Simulation summary

| Crystal | Symmetry | Method | VRH shear modulus G [GPa] | Polycrystalline Young's modulus (Hill) [GPa] | Stiffness matrix element C11 [GPa] | Stiffness matrix element C12 [GPa] | Stiffness matrix element C13 [GPa] | Stiffness matrix element C33 [GPa] |
|---|---|---|---|---|---|---|---|---|
| Fe6CoPt2Rh | P4mm | SevenNet-0 (machine-learned potential) | 39.66 | 95.77 | 82.18 | 22.22 | 48.23 | 112.5 |
| NbVS5 | P4/nmm | PET-MAD-S 1.6 (machine-learned potential) | 15.32 | 38.96 | 88.38 | 21.59 | 14.71 | 25.20 |